Simulation summary

HSE06 with spin-orbit coupling where it matters, at 300 K run on stannite Cu2BeSnS4 finished: electron density-of-states effective mass (HSE06) = 0.26 m_0
HSE06 with spin-orbit coupling where it matters, at 300 K run on InGeSe in R-3m, carriers: electrons finished: electron density-of-states effective mass (HSE06) = 0.08 m_0
HSE06 with spin-orbit coupling where it matters, at 300 K run on AgAl3As2Te2 in P-4m2 finished: electron density-of-states effective mass (HSE06) = 0.75 m_0
HSE06 with spin-orbit coupling where it matters, at 300 K run on pirquitasite (AZTS) in I-4 finished: electron density-of-states effective mass (HSE06) = 0.19 m_0
HSE06 with spin-orbit coupling where it matters, at 300 K run on B20 RuGe finished: electron density-of-states effective mass (HSE06) = 9.46 m_0
HSE06 with spin-orbit coupling where it matters, at 300 K run on AgZnGaTe3 in Cm finished: electron density-of-states effective mass (HSE06) = 0.11 m_0
HSE06 with spin-orbit coupling where it matters, at 300 K run on Ag2InBS4 in I-4 finished: electron density-of-states effective mass (HSE06) = 0.22 m_0
HSE06 with spin-orbit coupling where it matters, at 300 K run on Zn3Ga2Se6 in R3 finished: electron density-of-states effective mass (HSE06) = 0.18 m_0
HSE06 with spin-orbit coupling where it matters, at 300 K run on CaZn2As2 in P-3m1, carriers: electrons finished: electron density-of-states effective mass (HSE06) = 0.39 m_0
HSE06 with spin-orbit coupling where it matters, at 300 K run on Ge2Te3 in P-1, carriers: electrons finished: electron density-of-states effective mass (HSE06) = 0.93 m_0
HSE06 with spin-orbit coupling where it matters, at 300 K run on FeSi-type ruthenium monosilicide in P213 finished: electron density-of-states effective mass (HSE06) = 12.78 m_0
HSE06 with spin-orbit coupling where it matters, at 300 K run on CuInSnS4 in Imma finished: electron density-of-states effective mass (HSE06) = 0.71 m_0